DFT results

[r²SCAN+rVV10] clean (111) surface of copper, (cyclopentadienyl)tris(dimethylamido)hafnium adsorbed on a full inhibitor layer of 1-octanethiol (bound by OctSH → C8H17S* + ½ H2; 6.1 per nm²), less one molecule per cell,, 1.48 nm² cell: nearest molecule-to-inhibitor H-H distance = 2.11 Å, height of the precursor's Hf relative to the undisturbed layer's topmost non-H atom = 3.2 Å, adsorbate net charge from Bader analysis = 0.01 e
[r²SCAN+rVV10] clean (110) surface of tungsten, tetrakis(dimethylamido)hafnium adsorbed on a full inhibitor layer of methanethiol (bound by MeSH → CH3S* + ½ H2; 8.1 per nm²), less one molecule per cell,, 1.48 nm² cell (remark: the reference layer relaxed to a lower form): nearest molecule-to-inhibitor H-H distance = 2.00 Å, height of the precursor's Hf relative to the undisturbed layer's topmost non-H atom = 3.7 Å, adsorbate net charge from Bader analysis = 0.00 e
[r²SCAN+rVV10] clean (0001) surface of ruthenium, tetrakis(tert-butoxo)hafnium adsorbed on a full inhibitor layer of (dimethylamino)trimethylsilane (bound by SiMe3(NMe2) → SiC5H14N* + ½ H2; 1.9 per nm²), 1.57 nm² cell: nearest molecule-to-inhibitor H-H distance = 2.04 Å, height of the precursor's Hf relative to the undisturbed layer's topmost non-H atom = 2.1 Å, adsorbate net charge from Bader analysis = -0.01 e
[r²SCAN+rVV10] clean (110) surface of molybdenum, bis(ethylcyclopentadienyl)ruthenium adsorbed on a full inhibitor layer of acetylacetone (enol) (bound by Hacac → C5H7O2* + ½ H2; 3.3 per nm²), 1.54 nm² cell: nearest molecule-to-inhibitor H-H distance = 2.19 Å, height of the precursor's Ru relative to the undisturbed layer's topmost non-H atom = 2.9 Å, adsorbate net charge from Bader analysis = 0.00 e
[r²SCAN+rVV10] TiN (100), bare, bis(tert-butylimido)bis(dimethylamido)molybdenum adsorbed on a full inhibitor layer of ethanol (bound by EtOH → C2H5O* + ½ H2; 6.7 per nm²), less one molecule per cell,, 1.78 nm² cell: nearest molecule-to-inhibitor H-H distance = 2.09 Å, height of the precursor's Mo relative to the undisturbed layer's topmost non-H atom = 3.1 Å, adsorbate net charge from Bader analysis = 0.01 e
[r²SCAN+rVV10] amorphous HfO2 with 6.7×10¹⁴ OH/cm², (cyclopentadienyl)tris(dimethylamido)hafnium adsorbed on a full inhibitor layer of ethanol (bound by EtOH + OH* → C2H5O* + H2O; 5.9 per nm²), less one molecule per cell,, 1.19 nm² cell (remark: one patch of a glass that a learned potential made): nearest molecule-to-inhibitor H-H distance = 2.16 Å, height of the precursor's Hf relative to the undisturbed layer's topmost non-H atom = 0.7 Å, adsorbate net charge from Bader analysis = 0.01 e
[r²SCAN+rVV10] amorphous SiO2 with 4.1×10¹⁴ OH/cm², tricarbonyl(trimethylenemethane)ruthenium adsorbed on a full inhibitor layer of butyltrihydroxysilane (bound by Si(nBu)(OH)3 + H* → SiC4H11O2* + H2O; 2.8 per nm²), 1.45 nm² cell (remark: one patch of a glass that a learned potential made; the slab has a lower form): nearest molecule-to-inhibitor H-H distance = 2.21 Å, height of the precursor's Ru relative to the undisturbed layer's topmost non-H atom = 0.1 Å, adsorbate net charge from Bader analysis = 0.00 e